PbFCl-type NdSeF, 600 K | DFT-r2SCAN | median free path of the heat carriers 7.6 nm | median group speed of heat-conducting phonon modes 2.5 km/s | median τ<sub>ph</sub> (heat carriers) 2.9 ps
RhIn3 (space group P42/mnm), at 300 K | DFT-r2SCAN | median free path of the heat carriers 3.0 nm | median group speed of heat-conducting phonon modes 1.4 km/s | median τ<sub>ph</sub> (heat carriers) 3.3 ps
CoSO<sub>4</sub>F (space group #2), 600 K | r²SCAN+U | median free path of the heat carriers 3.4 nm | median group speed of heat-conducting phonon modes 2.8 km/s | median τ<sub>ph</sub> (heat carriers) 1.1 ps
corundum-type Ga<sub>2</sub>O<sub>3</sub>, 300 K | DFT-r2SCAN | median free path of the heat carriers 61 nm | median group speed of heat-conducting phonon modes 3.9 km/s | median τ<sub>ph</sub> (heat carriers) 12 ps
VTi<sub>2</sub>MgO<sub>6</sub> (space group #146), 300 K | r²SCAN+U | median free path of the heat carriers 37 nm | median group speed of heat-conducting phonon modes 4.4 km/s | median τ<sub>ph</sub> (heat carriers) 7.0 ps
cubic SrF2 (space group Fm-3m), at 300 K | DFT-r2SCAN | median free path of the heat carriers 21 nm | median group speed of heat-conducting phonon modes 2.8 km/s | median τ<sub>ph</sub> (heat carriers) 7.1 ps
In<sub>2</sub>Si<sub>2</sub>O<sub>7</sub> (space group #12), 300 K | DFT-r2SCAN | median free path of the heat carriers 57 nm | median group speed of heat-conducting phonon modes 3.4 km/s | median τ<sub>ph</sub> (heat carriers) 14 ps
Ga<sub>2</sub>SeS<sub>2</sub> (space group #44), 300 K | DFT-r2SCAN | median free path of the heat carriers 47 nm | median group speed of heat-conducting phonon modes 2.2 km/s | median τ<sub>ph</sub> (heat carriers) 22 ps
YbPrS<sub>3</sub> (space group #63), 600 K | DFT-r2SCAN | median free path of the heat carriers 9.1 nm | median group speed of heat-conducting phonon modes 2.1 km/s | median τ<sub>ph</sub> (heat carriers) 4.6 ps
TeO<sub>3</sub> (space group #182), 600 K | DFT-r2SCAN | median free path of the heat carriers 45 nm | median group speed of heat-conducting phonon modes 3.8 km/s | median τ<sub>ph</sub> (heat carriers) 10 ps
MnBr2 (space group P-3m1), at 300 K | r²SCAN+U+rVV10 | median free path of the heat carriers 13 nm | median group speed of heat-conducting phonon modes 1.9 km/s | median τ<sub>ph</sub> (heat carriers) 5.6 ps
La<sub>3</sub>Ca<sub>2</sub>Sb<sub>3</sub>O<sub>14</sub> (space group #166), 300 K | DFT-r2SCAN | median free path of the heat carriers 34 nm | median group speed of heat-conducting phonon modes 3.5 km/s | median τ<sub>ph</sub> (heat carriers) 6.1 ps
HfPbO<sub>3</sub> (space group #55), 300 K | DFT-r2SCAN | median free path of the heat carriers 1.1 nm | median group speed of heat-conducting phonon modes 1.7 km/s | median τ<sub>ph</sub> (heat carriers) 0.88 ps
Al<sub>3</sub>Na<sub>4</sub>Ge<sub>3</sub>O<sub>12</sub>Cl (space group #218), 600 K | DFT-r2SCAN | median free path of the heat carriers 46 nm | median group speed of heat-conducting phonon modes 2.7 km/s | median τ<sub>ph</sub> (heat carriers) 11 ps
olivine-type TmNaGeO<sub>4</sub>, 600 K | DFT-r2SCAN | median free path of the heat carriers 19 nm | median group speed of heat-conducting phonon modes 2.7 km/s | median τ<sub>ph</sub> (heat carriers) 6.5 ps
CuGa5Se8 (space group P-42m), at 600 K | DFT-r2SCAN | median free path of the heat carriers 45 nm | median group speed of heat-conducting phonon modes 2.0 km/s | median τ<sub>ph</sub> (heat carriers) 20 ps
V2GaC (space group P63/mmc), at 600 K | DFT-r2SCAN | median free path of the heat carriers 13 nm | median group speed of heat-conducting phonon modes 3.1 km/s | median τ<sub>ph</sub> (heat carriers) 4.2 ps
Ga<sub>5</sub>P<sub>3</sub>Se<sub>2</sub>S (space group #25), 300 K | DFT-r2SCAN | median free path of the heat carriers 160 nm | median group speed of heat-conducting phonon modes 2.4 km/s | median τ<sub>ph</sub> (heat carriers) 66 ps
half-Heusler IrTiSb (space group #216), 300 K | DFT-r2SCAN | median free path of the heat carriers 87 nm | median group speed of heat-conducting phonon modes 2.5 km/s | median τ<sub>ph</sub> (heat carriers) 34 ps
Ca<sub>2</sub>B<sub>2</sub>O<sub>5</sub> (space group #14), 600 K | DFT-r2SCAN | median free path of the heat carriers 8.5 nm | median group speed of heat-conducting phonon modes 3.2 km/s | median τ<sub>ph</sub> (heat carriers) 2.5 ps
8H perovskite Ru<sub>3</sub>Ba<sub>4</sub>NaO<sub>12</sub>, 600 K | DFT-r2SCAN | median free path of the heat carriers 14 nm | median group speed of heat-conducting phonon modes 2.5 km/s | median τ<sub>ph</sub> (heat carriers) 3.7 ps
Sm2O2Se (space group P-3m1), at 600 K | DFT-r2SCAN | median free path of the heat carriers 21 nm | median group speed of heat-conducting phonon modes 2.4 km/s | median τ<sub>ph</sub> (heat carriers) 9.0 ps
Ga<sub>2</sub>Ca<sub>3</sub>N<sub>4</sub> (space group #12), 300 K | DFT-r2SCAN | median free path of the heat carriers 49 nm | median group speed of heat-conducting phonon modes 3.9 km/s | median τ<sub>ph</sub> (heat carriers) 11 ps
trirutile Ta<sub>2</sub>CoO<sub>6</sub>, 600 K | r²SCAN+U | median free path of the heat carriers 6.8 nm | median group speed of heat-conducting phonon modes 2.8 km/s | median τ<sub>ph</sub> (heat carriers) 2.2 ps